Formula	Space group	Functional	Enthalpy of formation [eV atom⁻¹]
As1 Ga3 P1 Sb1	P3m1	PBEsol	-0.22